Computed values

Calculations on CuMn3O4 (copper manganese oxide) [C2/m, No. 12] with r²SCAN+U yield a shear modulus μ of 41 GPa and a modulus of elasticity in tension of 112 GPa.
With DFT (r2SCAN), we obtain for RaOs2O6 (radium osmium oxide) [P-1, No. 2] a shear modulus μ of 72 GPa and a modulus of elasticity in tension of 183 GPa.
Calculations on NbMn2C2 (niobium manganese carbide) [R-3m, No. 166] with DFT (r2SCAN) yield a shear modulus μ of 123 GPa and a modulus of elasticity in tension of 306 GPa.
Calculations on LiCrB2O4(OH)2 [C2/c] with r²SCAN+U yield a shear modulus μ of 105 GPa and a modulus of elasticity in tension of 249 GPa.
With DFT (r2SCAN), we obtain for MnMoTeO6 [P21212, No. 18] a shear modulus μ of 30 GPa and a modulus of elasticity in tension of 76 GPa.
Calculations on VO2F [P1, No. 1] with DFT (r2SCAN) yield a shear modulus μ of 41 GPa and a modulus of elasticity in tension of 85 GPa.
Calculations on La2Be2GeAs [P63mc, No. 186] with DFT (r2SCAN) yield a shear modulus μ of 71 GPa and a modulus of elasticity in tension of 167 GPa.
With DFT (r2SCAN), we obtain for Mo3Be4B4 [I4/mmm] a shear modulus μ of 183 GPa and a modulus of elasticity in tension of 439 GPa.